1. AsSeS (C2/m), holes: HSE06 + spin-orbit coupling Seebeck coefficient S at T = 900 K and doping concentration 1e+18 cm⁻³ 37 μV/K, Seebeck coefficient S at T = 900 K and doping concentration 1e+19 cm⁻³ 480 μV/K, Seebeck coefficient S at T = 900 K and doping concentration 1e+20 cm⁻³ 361 μV/K, Seebeck coefficient S at T = 900 K and doping concentration 1e+21 cm⁻³ 173 μV/K